trigonal MgS3Te3Zn5 in P3m1, uniaxial [11-20] strain of -0.75%
functional: PBEsol
mean transverse strain: 0.225 %

tetragonal Ba2BiN6Sc in P4/mmm, uniaxial [110] strain of +1.6%
functional: r²SCAN
mean transverse strain: -0.647 %

trigonal AlBaGeH in P3m1, uniaxial [0001] strain of +1.5%
functional: PBEsol
mean transverse strain: -0.236 %

trirutile MgO6Ta2, uniaxial [110] strain of +3%
functional: HSE06
mean transverse strain: -0.349 %

hexagonal GeMn2 in P6_3/mmc, uniaxial [0001] strain of -2%
functional: PBEsol
mean transverse strain: 0.176 %

trigonal C5NbSi3Ti in P3m1, uniaxial [0001] strain of -0.5%
functional: r²SCAN
mean transverse strain: 0.115 %

hexagonal Ni5Si in P-62m, uniaxial [11-20] strain of +1.5%
functional: r²SCAN
mean transverse strain: -0.496 %

trigonal SSe9Sn3Zr2 in P3m1, uniaxial [11-20] strain of -1.5%
functional: HSE06+D3
mean transverse strain: 0.334 %

rhombohedral HgIn4Sb4Se in R3m, uniaxial [11-20] strain of +0.8%
functional: r²SCAN
mean transverse strain: -0.239 %

tetragonal O3SZn4 in I-42m, uniaxial [110] strain of +0.8%
functional: HSE06
mean transverse strain: -0.168 %

tetragonal CuN2Na5 in I4/mmm, uniaxial [001] strain of +1%
functional: r²SCAN
mean transverse strain: -0.135 %

RhPdO2 in R-3m, -1.6% uniaxial strain along [0001]
functional: r²SCAN
mean transverse strain: 0.717 %

trigonal N2TeZr2 in P-3m1, uniaxial [11-20] strain of +0.75%
functional: r²SCAN
mean transverse strain: -0.232 %

hexagonal Ga2La in P6/mmm, uniaxial [1-100] strain of +2%
functional: r²SCAN
mean transverse strain: -0.393 %

rhombohedral AlCo3Ru3 in R3m, uniaxial [0001] strain of -1.2%
functional: PBEsol
remark: not the ground state
mean transverse strain: 0.283 %

tetragonal Np2Te5 in P4_2/nmc, uniaxial [110] strain of +0.5%
functional: PBEsol
mean transverse strain: -0.184 %